First-principles data

1. BaCu2Sn2 [C2/m], compare: mixture: PBE against the same mixture formation energy from competing phases (GGA-PBE) 5 meV per atom
2. Co2AlGe2 [P-3m1], compare: mixture: PBE against the same mixture formation energy from competing phases (GGA-PBE) 30 meV per atom